Computed values

1. the gas-phase dissociative electron attachment e⁻ + SiMe2(OEt) → SiMe2⁻ + OEt: B2GP-PLYP-D3(BJ)//ωB97X-D3(BJ) (remark: not checked against measurements; a structure keeps a stray imaginary mode) minimum energy thermochemically required for the reaction at 0 K 3.41 eV
2. quartz (silica) (P3221), Fe_Si defect, net spin 4 μB at charge 0 and 5 μB at charge -1, in a metastable form at charge -1: HSE06 (remark: such values missed their lab check) relaxation energy in charge state 0, from the equilibrium geometry of charge state -1 1.16 eV, SHR in charge state 0, from the geometry of charge state -1 30, effective vibrational quantum ħΩ at charge 0 along the generalized coordinate Q between charge states 0 and -1 30 meV, relaxation energy in charge state -1, from the equilibrium geometry of charge state 0 1.37 eV, SHR in charge state -1, from the geometry of charge state 0 35, effective vibrational quantum ħΩ at charge -1 along the generalized coordinate Q between charge states 0 and -1 33 meV
3. interstitial Mo in amorphous SiO2, charge +2, Fermi level at mid-gap, mean over cells' lowest sites: PBEsol on r2SCAN geometries (remark: not checked against measurements; a learned potential made the glass) solution energy relative to bulk Mo 6.03 eV, solution energy referenced to the isolated Mo atom -1.08 eV
4. monoclinic HfO2 (P21/c), P on O's site, on the O site with 3 Hf neighbours at a mean 2.08 Å, net spin 0 μB at charge +3 and 1 μB at charge +2, in a metastable form at charge +3: HISS (remark: it has rearranged away from the named sites; one charge is never the lowest (negative U)) total mass-weighted distortion ΔQ (+3/+2) 5.41 amu^½ Å, maximum atomic displacement between charge states +3 and +2 0.63 angstrom
5. the gas-phase dissociative ionization e⁻ + Me2CO → CH3CO⁺ + CH3 + 2 e⁻, parent molecule: acetone: B2GP-PLYP-D3(BJ)//ωB97X-D3(BJ) (remark: this method's mean absolute error is over its lab check's limit) minimum energy thermochemically required for the reaction at 0 K 10.39 eV
6. an O vacancy near the interface of monoclinic HfO2(001) on amorphous SiO2, 2.5 Å into the monoclinic HfO2 from interface 1, at a site bonded to 4 Hf: HISS (remark: one site in one model; the same calculation in HSE06 missed its lab check) ε(+2/0) − E_VBM (monoclinic HfO2) 4.13 eV, ε(0/-1) − E_VBM (monoclinic HfO2) 5.83 eV, ε(-1/-2) − E_VBM (monoclinic HfO2) 6.29 eV
7. host-atom diffusion along the Σ9 (221)[1-10] symmetric tilt CSL boundary in Al (fcc): r²SCAN (remark: this method missed its lab check) VFE of Al 0.52 eV, E^f_SIA (Al) 0.80 eV
8. hydroxylated (-111) surface of monoclinic ZrO2, with 4.5 bridging OH groups per nm², reaction O-H* + SiMe2(NMe2)2 → O-SiMe2(NMe2)* + HNMe2 (SiMe2(NMe2)2 = bis(dimethylamino)dimethylsilane), 1.33 nm² cell, gas at 10 Pa: transition-state theory on optB88-vdW//r2SCAN+rVV10 (remark: r2SCAN+rVV10 missed its lab check on sticking probabilities; includes a rearrangement of the surface) kB T² d ln k/dT for the reaction from the adsorbed state at 250 °C 0.87 eV, log k (base 10, k in s⁻¹) for the surface reaction from the adsorbed state at 250 °C 5.2
9. elementary step RuO(C2H5)F3* + * → RuOF3* + C2H5* on Ru(0001): optB88-vdW//rev-vdW-DF2 (remark: the same calculation in rev-vdW-DF2 missed its lab check; further bonds break past the saddle) transition-state energy relative to the adsorbed reactant 0.57 eV
10. the aqueous cleavage of the Ge-H bond of Ge(OH)3-H by HF, 3 further explicit waters, etchant at 1 mol/L, associative path: DLPNO-CCSD(T)/CBS//B3LYP-D4 plus ωB97M-V/SMD solvation (remark: this method missed its lab check; ωB97M-V's barriers for Ge and SiGe are far above those from measured etch rates) free energy of activation ΔG_act (25 °C, max. rise from reactants or any prior minimum) 135.7 kJ/mol, decadic logarithm of the Eyring–Polanyi rate per bond in s⁻¹ at 25 °C with etchant at 1 mol dm⁻³ -11.0
11. Ir(111)-(2×2)-O (θ = 1/4, fcc sites), surface O atom (bonded to Ir, and to C of the adsorbate; 0.8 Å above the adsorbate-free surface's top heavy atom) beside intact adsorbed hexafluorobutadiene, coverage 0.98 per nm²: PBEsol ΔSCF on r2SCAN+rVV10 geometries (remark: its lab check passed, but had no case like this; at best metastable, as a reacted form is lower; a bond of the surface opens) Fermi-referenced O 1s XPS binding energy calibrated to a single measured peak 530.75 eV
12. O vacancy next to 2 substitutional N on 2 neighboring O sites, near the interface of amorphous Al2O3 on amorphous InGaZnO4, 1.2 Å into the amorphous Al2O3 from interface 1: r²SCAN (remark: one site in one model; shallow levels aren't counted; the defect moves or rebonds away from this site; includes a wider rearrangement of the stack) equilibrium charge state for EF = E_VBM of a-InGaZnO4 4 e, most stable charge state when EF lies at the CBM of a-InGaZnO4 0.00 e